compound & space group & case & theory & remark & substitution energy [eV] \\
\hline
Ti3Sn & Pm-3m & Lu(Sn), 1 in every 8 substituted & BEEF-vdW & - & 1.94 \\
reidite (zirconium silicate) & - & Zn(Si), 1 in every 8 substituted & r2SCAN+rVV10 & - & 8.48 \\
wurtzite indium nitride & - & P(In), 1 in every 24 substituted & PET-OMat-S+D3(BJ) (machine-learned potential) & - & -0.46 \\
La2PdO2 & I4/mmm & Sr(La), 1 in every 10 substituted & DFT-HSE06 & - & 1.40 \\
Sn5TeSe5 & P-1 & S(Se) (site 1 of 3), 1 in every 15 substituted & r2SCAN+D3(BJ)-ATM & - & -0.04 \\
Hf3Si2 & P4/mbm & Al(Si), 1 in every 12 substituted & OFR2 & doubtful: it includes the strain energy of another functional's geometry & 1.18 \\
graphite (carbon) & P63/mmc & Al(C) (site 1 of 2), 1 in every 48 substituted & MS0 & doubtful: it includes the strain energy of another functional's geometry & 7.34 \\
Mg2NiO4 & Imma & Pd substituting for Ni, 1 in 8 & WC & doubtful: it includes the strain energy of another functional's geometry & 0.56 \\
LaAuGe & P-6m2 & In substituting for Ge, 1 in 12 & PET-OMat-S (machine-learned potential) & - & 0.54 \\
D024 TiPd3 & - & Bi(Ti) (site 2 of 2), 1 in every 12 substituted & PET-OMAD-S (machine-learned potential) & - & 1.77 \\
K2PtCl6-type rubidium hafnium chloride & - & Ta(Hf), 1 in every 4 substituted & DFT-PBEsol & - & 3.21 \\
V3B2 & P4/mbm & Te(B), 1 in every 12 substituted & DFT-PBEsol & - & 5.50 \\
rock-salt SnSe & Fm-3m & Pb substituting for Sn, 1 in 16 & DFT-r2SCAN & - & -0.51 \\
Ge5Si & P31m & In(Si), 1 in every 6 substituted & DFT-HSE06 & doubtful: it includes the strain energy of another functional's geometry & 0.90 \\
Zr5AlPb2 & C2/c & Ge(Al), 1 in every 4 substituted & r2SCAN+SOC & doubtful: it includes the strain energy of another functional's geometry & -0.96 \\
Cu2ZnGeTe4 & I-4 & Sn(Cu) (site 1 of 2), 1 in every 10 substituted & r2SCAN+SOC & doubtful: it includes the strain energy of another functional's geometry & 1.73 \\
ScPdGa4 & P21/m & Cd(Ga) (10-fold site), 1 in every 16 substituted & DFT-PBEsol & - & 0.49 \\
HfSnS2Te2 & P3m1 & As substituting for Te (site 4 of 4), 1 in 12 & rVV10 & - & 0.65 \\
MgCr3VS8 & R3m & Ti substituting for Cr, 1 in 6 & DFT-r2SCAN & - & -1.94 \\
NbRu2Al & Fm-3m & Bi substituting for Nb, 1 in 8 & AM05 & doubtful: it includes the strain energy of another functional's geometry & 2.48 \\
δ-FeAl3Si2 & Pbcn & Zn(Al) (10-fold site), 1 in every 12 substituted & SevenNet-l3i5 (machine-learned potential) & - & 0.42 \\
Au3Ag & Cmmm & Cu(Ag), 1 in every 8 substituted & DFT-HSE06 & - & 0.10 \\
Ca5Ir3O12 & P-62m & Ga(Ca) (6-fold site), 1 in every 10 substituted & SevenNet-l3i5 (machine-learned potential) & - & 3.56 \\
In4NPAs2 & Pm & Zn(In) (site 1 of 4), 1 in every 16 substituted & vdW-DF2 & - & 0.08 \\
TaNb2Rh3 & P4/mmm & vanadium on the Ta site, 1 in every 4 substituted & DFT-r2SCAN & - & 0.20 \\
enargite Cu3AsS4 & - & Bi(As), 1 in every 4 substituted & DFT-HSE06 & doubtful: it includes the strain energy of another functional's geometry & 1.20 \\
CdZn2S3 & P63mc & Mg(Zn) (site 2 of 2), 1 in every 16 substituted & r2SCAN+D3(BJ) & - & -1.38 \\
ordered AlAs0.8Sb0.2 & Cm & S(As) (site 2 of 2), 1 in every 12 substituted & DFT (LDA) & doubtful: it includes the strain energy of another functional's geometry & 0.05 \\
YZrHCl & R3m & Bi(Y), 1 in every 7 substituted & DFT-r2SCAN & - & -1.07 \\
ScIn3S6 & R3 & As(S) (site 2 of 2), 1 in every 18 substituted & DFT-PBEsol & doubtful & 2.33 \\
Nb2Mn3Pt & R-3m & Ni(Pt), 1 in every 4 substituted & DFT-PBEsol & - & 0.38 \\
Ca2SnO4 & Pbam & Ba substituting for Ca, 1 in 8 & r2SCAN+rVV10+SOC & doubtful: it includes the strain energy of another functional's geometry & 1.64 \\